First-principles data

B3LYP-D4/C-PCM with no outer waters predicts that aqueous-phase [SnCl2(H2O)4]2+ (octahedral, spin multiplicity 1) has a tin–chlorine bond length of 2.353 Å, a shortest Sn–O(water) distance of 2.156 Å and a longest Sn–water bond distance of 2.174 Å.